First-principles data

Within RPBE//rev-vdW-DF2, chd(ads) → cyclo[CH2CHCHCHCHCH](ads) + H(ads) on O-precovered Mo(110) (10.7 O per nm²) (1.12 nm² cell, chd: 1,3-cyclohexadiene) (remark: the layer has a lower arrangement that the search missed; the layer rearranges into a higher form than its reference, and a lower one may exist; any barrier to entering the layer is left out) is found to have an energy of the transition state relative to the gas-phase reactant of 0.30 eV.
Within r2SCAN+rVV10//rev-vdW-DF2, the reaction Rh(C2H4)2(Cp)* → Rh(C2H4)2* + (Cp)* on Rh(211) precovered with 7.9 O per nm² (slab area 1.78 × 10⁻¹⁴ cm² per cell) (remark: the same calculation in rev-vdW-DF2 missed its lab check on clean surfaces' barriers; the layer rearranges into a higher form than its reference, and a lower one may exist; only an estimate, as no saddle converged; the slab's lower magnetic state isn't used; the top lies below the separated reactants or products) is found to have an energy of the transition state relative to the gas-phase reactant of -1.78 eV.
the reaction Ru(CH2CHCHCH2)(PhEt)* → Ru(PhEt)* + CH2CHCHCH2* on Ru(10-15) precovered with 11.8 H per nm² (1.69 nm² cell, PhEt: ethylbenzene) was studied in r2SCAN+rVV10//rev-vdW-DF2 (remark: the same calculation in rev-vdW-DF2 missed its lab check on clean surfaces' barriers), where its energy of the transition state relative to the gas-phase reactant equals -3.06 eV.
Within rev-vdW-DF2, H elimination from adsorbed SiH2Cl2 to adsorbed SiHCl2 on Si-terminated PtSi(011) (lattice axes b < a < c) carrying 17.7 Pt/nm² (slab area 1.58 × 10⁻¹⁴ cm² per cell) (remark: this method missed its lab check on clean surfaces' barriers) is found to have an energy of the transition state relative to the gas-phase reactant of -0.62 eV.
the reaction Co(tmeda)Cl2* → Co(CH3N(CH3)CH2CHN(CH3)CH3)Cl2* + H* on Si-terminated CoSi2(111) precovered with 16.1 Si per nm² (1.49 nm² cell, tmeda: tetramethylethylenediamine) was studied in r2SCAN+rVV10//rev-vdW-DF2 (remark: the same calculation in rev-vdW-DF2 missed its lab check on clean surfaces' barriers; only an estimate, as no saddle converged; a reactant or product has no intact minimum), where its energy of the transition state relative to the gas-phase reactant equals -0.86 eV.
Within optB88-vdW//rev-vdW-DF2, the elementary step Ir(CH2CHCH2)(CO)3* → Ir(CH2CCH2)(CO)3* + H* on O-covered Ir(111) with 7.4 preadsorbed O atoms per nm² (slab area 1.61 × 10⁻¹⁴ cm² per cell) (remark: the same calculation in rev-vdW-DF2 missed its lab check on clean surfaces' barriers; the barrier may be far too high, as the path may not begin at the reactant's lowest pose) is found to have an energy of the transition state relative to the gas-phase reactant of -1.53 eV and an energy of the transition state less that on the clean surface, both relative to the gas of 1.74 eV.
Ni(iPr-amd)2* -> Ni(CH3CH(CH2)NC(CH3)NCH(CH3)CH3)(iPr-amd)* + H* on NiAl(110) (Al/Ni termination) precovered with 3.0 C2H5 per nm² (1.64 nm² cell, iPr-amd: N,N'-diisopropylacetamidinate) was studied in RPBE//rev-vdW-DF2 (remark: the surface itself rearranges; any barrier to entering the layer is left out), where its energy of the transition state relative to the gas-phase reactant equals 4.28 eV.
Within r2SCAN+rVV10//rev-vdW-DF2, the reaction Ni(CH2CHCH2)(Cp)* → Ni(CH2CHCH2)* + (Cp)* on Ni/Si-terminated NiSi(111) precovered with 2.6 H per nm² (slab area 1.16 × 10⁻¹⁴ cm² per cell) (remark: the same calculation in rev-vdW-DF2 missed its lab check on clean surfaces' barriers; the barrier may be too high, as the path starts above the reactants' lowest state; the layer rearranges into a higher form than its reference, and a lower one may exist; DFT didn't follow the whole path) is found to have an energy of the transition state relative to the gas-phase reactant of -0.75 eV.
Within optB88-vdW//rev-vdW-DF2, RuCl2(CO)3(ads) → RuCl2(CO)2(ads) + CO(ads) on RuAl(100) (Al termination, Al precoverage 14.9 nm⁻²) (slab area 1.07 × 10⁻¹⁴ cm² per cell) (remark: the same calculation in rev-vdW-DF2 missed its lab check on clean surfaces' barriers; the layer is metastable; only an estimate, as no saddle converged; further bonds break past the saddle) is found to have an energy of the transition state relative to the gas-phase reactant of -3.85 eV and an energy of the transition state less that on the clean surface, both relative to the gas of -0.06 eV.
the reaction Cu(P(CH3)3)(Cp)* → Cu(Cp)* + P(CH3)3* on Al-terminated θ-CuAl2(001) precovered with 15.9 Al per nm² (slab area 1.83 × 10⁻¹⁴ cm² per cell) was studied in optB88-vdW//rev-vdW-DF2 (remark: the same calculation in rev-vdW-DF2 missed its lab check on clean surfaces' barriers), where its energy of the transition state relative to the gas-phase reactant equals -1.71 eV and its energy of the transition state less that on the clean surface, both relative to the gas equals -0.13 eV.
the reaction NiCp(NO)* → Ni(Cp)* + NO* on Si-terminated NiSi2(111) precovered with 7.8 Cl per nm² (slab area 1.15 × 10⁻¹⁴ cm² per cell) was studied in optB88-vdW//rev-vdW-DF2 (remark: the same calculation in rev-vdW-DF2 missed its lab check on clean surfaces' barriers; the surface itself rearranges; the layer rearranges into a higher form than its reference, and a lower one may exist; any barrier to entering the layer is left out; only an estimate, as no saddle converged), where its energy of the transition state relative to the gas-phase reactant equals 0.38 eV.
Within r2SCAN+rVV10//rev-vdW-DF2, the reaction SiH4* → SiH3* + H* on Si-terminated tetragonal WSi2(112) precovered with 18.5 W per nm² (1.24 nm² cell) (remark: the same calculation in rev-vdW-DF2 missed its lab check on clean surfaces' barriers; the surface itself rearranges; the layer rearranges into a higher form than its reference, and a lower one may exist; the layer is metastable; only an estimate, as no saddle converged) is found to have an energy of the transition state relative to the gas-phase reactant of -2.70 eV.
Si2H6* → 2 SiH3* at the Si-terminated tetragonal MoSi2(112) surface covered beforehand by 19.4 Mo per square nanometre (slab area 1.24 × 10⁻¹⁴ cm² per cell) was studied in r2SCAN+rVV10//rev-vdW-DF2 (remark: the same calculation in rev-vdW-DF2 missed its lab check on clean surfaces' barriers; the surface itself rearranges; the layer rearranges into a lower form than its reference; the path may rise further; only an estimate, as no saddle converged; further bonds break past the saddle), where its energy of the transition state relative to the gas-phase reactant equals -3.44 eV.
dissociation of adsorbed SiHCl3 into SiHCl2* and Cl* on Si-terminated TiSi2(111) (C54 structure) bearing 10.3 Cl atoms per nm² (slab area 1.36 × 10⁻¹⁴ cm² per cell) was studied in rev-vdW-DF2 (remark: this method missed its lab check on clean surfaces' barriers; the layer has a lower arrangement that the search missed; the surface itself rearranges; counts from the reactant's rearranged layer; the top may be too high, as its layer is in a higher form than the reactant's; may include a further rebuilding of the surface), where its energy of the transition state relative to the gas-phase reactant equals 1.86 eV.
Within optB88-vdW//rev-vdW-DF2, Si3H8* → SiH3SiH2SiH2* + H* on CsCl-type RuSi(110), Ru/Si termination, 2.1 C(CH2)3 per nm² precoverage (0.97 nm² cell, tmm: trimethylenemethane) (remark: the same calculation in rev-vdW-DF2 missed its lab check on clean surfaces' barriers) is found to have an energy of the transition state relative to the gas-phase reactant of -2.11 eV and an energy of the transition state less that on the clean surface, both relative to the gas of 0.72 eV.
Within RPBE//rev-vdW-DF2, the reaction Co(acac)2* → Co(acac)* + acac* on Co/Si-terminated CoSi(100) precovered with 3.8 I per nm² (1.56 nm² cell, acac: acetylacetonate) (remark: the surface itself rearranges; the search may have missed a lower arrangement of the layer; a lower path may have been missed; only an estimate, as no saddle converged) is found to have an energy of the transition state relative to the gas-phase reactant of 1.40 eV.
Within optB88-vdW//rev-vdW-DF2, the dissociation of adsorbed SiH3Cl into adsorbed SiH3 and Cl on the Br-covered, Si-terminated TaSi2(10-12) surface (7.9 Br nm⁻²) (slab area 1.53 × 10⁻¹⁴ cm² per cell) (remark: the same calculation in rev-vdW-DF2 missed its lab check on clean surfaces' barriers; the layer has a lower arrangement that the search missed; the surface itself rearranges; the layer rearranges into a higher form than its reference, and a lower one may exist; may include a further rebuilding of the surface) is found to have an energy of the transition state relative to the gas-phase reactant of 1.76 eV.